Calculated properties

ZrPd₆Au₂ (C2/m), neutral Zr vacancy, 36-atom supercell, referenced to the pure elements
functional: BEEF-vdW
remark: doubtful: it includes the strain energy of another functional's geometry
defect formation energy: 3.6 eV

WIr₃ (Pm3̄m), neutral Ir vacancy, W-rich limit, 32-atom supercell
functional: DFT-r2SCAN
defect formation energy: 2.0 eV

ordered Ge₀.₄₃₇₅Si₀.₅₆₂₅ (Cm), neutral Si vacancy (site 1 of 9), Si-rich limit, 48-atom supercell
functional: DFT-HSE06
remark: doubtful: it includes the strain energy of another functional's geometry
defect formation energy: 3.7 eV

PdZn3 (I4/mmm), neutral Zn vacancy (site 1 of 2), 36-atom cell, Zn-rich
functional: optPBE-vdW
remark: doubtful: it includes the strain energy of another functional's geometry
defect formation energy: 0.5 eV

Y2Au4ZnGa3 (P-4m2), neutral Au vacancy (site 3 of 3), 30-atom cell, from the pure elements
functional: BEEF-vdW
remark: doubtful: it includes the strain energy of another functional's geometry
defect formation energy: 0.3 eV

BeZnTe₂ (P3m1), neutral Zn-on-Te antisite (next to 1 Be and 3 Zn), 36-atom supercell, referenced to the pure elements
functional: MS-B86bl
remark: doubtful: it includes the strain energy of another functional's geometry
defect formation energy: 3.4 eV

FeCo2 (P4/mmm), neutral Fe vacancy, 24-atom cell, Co-rich
functional: DFT-r2SCAN
defect formation energy: 1.9 eV

HfZrTaS₆ (P312), neutral Zr self-interstitial, 27-atom supercell, referenced to the pure elements
functional: SevenNet-0 (machine-learned potential)
remark: doubtful: it includes the strain energy of another functional's geometry
defect formation energy: -2.2 eV

Pd₂AgSe₄ (Fd3̄m), neutral Ag-on-Pd antisite, 56-atom supercell, referenced to the pure elements
functional: optB88-vdW
remark: doubtful: it includes the strain energy of another functional's geometry
defect formation energy: 1.1 eV

MgCd₃S₃Te (Cm), neutral S vacancy (site 4 of 6), 32-atom supercell, referenced to the pure elements
functional: DFT-HSE06
remark: doubtful: it includes the strain energy of another functional's geometry
defect formation energy: 2.8 eV

La8Ge5As (I-4), neutral As-on-Ge antisite (site 1 of 2), 28-atom cell, from the pure elements
functional: r²SCAN+SOC
remark: doubtful: it includes the strain energy of another functional's geometry
defect formation energy: -1.3 eV

SnGe₇Se₇Te (Pm), neutral interstitial Cu, 32-atom supercell, referenced to the pure elements
functional: DFT (LDA)
remark: doubtful: it includes the strain energy of another functional's geometry
defect formation energy: 0.6 eV